Computed values

compound; symmetry; case; functional; result; experimental value
ferroelectric LiNbO3; R3c; -; r²SCAN+rVV10; compression modulus 122 GPa; bulk modulus = 112 GPa
CaLa₃₁; No. 221; -; r²SCAN; net magnetization 0.00 Bohr magnetons per atom; -
CuSe₂Y; No. 14; (102)-oriented surface; r²SCAN; ionization potential 4.90 eV; -
Ba₃PdZn₂; No. 12; -; r²SCAN; formation energy per atom -0.34 eV/atom; -
Ca₃F₂Sn; No. 63; -; HSE; mean atomic volume 23.1 Å³/atom; -
La₂PbSe₄; No. 122; -; HSE; calculated VBM–CBM gap 2.40 eV; La2PbSe4 (I-43d): band gap = 1.26 eV (p-type)
La₃Ni₃Sn₄; No. 220; (100)-oriented surface, NM calculation; r²SCAN; surface energy σ 0.94 J/m^2; -
Ag₉Cu; No. 12; slab: large; r²SCAN; "adsorption energy of H₂O calculated with the r²SCAN functional -0.30 eV; adsorption energy of NH₃ calculated with the r²SCAN functional -0.59 eV; r2SCAN adsorption energy difference (H₂O minus NH₃) 0.293 eV"; -
defect chalcopyrite CdGa2S4; I-4; -; r²SCAN+rVV10; formation energy per atom -0.84 eV/atom; -
Cu₃GaS₄; No. 31; neutral Cu vacancy; r²SCAN; net magnetic moment of the vacancy supercell relative to the pristine supercell 0.00 Bohr magnetons; -
Ni₂Te₃V; No. 194; -; r²SCAN+rVV10; "site magnetic moment (max.) 2.32 Bohr magnetons; net magnetization 0.00 T; absolute value of the spin polarization at EF 0.00 %; energetic preference for ferromagnetism over the lowest-lying alternative ordering -4 meV per magnetic atom"; -
AsN₉; No. 14; -; G0W0 from r²SCAN; calculated Eg (G0W0) 5.80 eV; -
Nd₅Se₄Te; No. 12; -; r²SCAN+rVV10; "theoretical density 7.08 g cm⁻³; energy relative to competing phases 20 meV per atom; D(EF) 0.49 per eV per atom"; -
Mo₂N₇Sr₅; No. 2; -; HSE; "calculated Eg (direct) 2.10 eV; calculated E_gap with SO coupling 2.09 eV"; -
AsClNbO₅Rb; No. 129; -; r²SCAN+rVV10; calculated VBM–CBM gap 3.66 eV; -
BiCd₂O₆Sb; No. 4; -; HSE; "calculated Eg (direct) 2.98 eV; calculated E_gap with SO coupling 2.84 eV"; -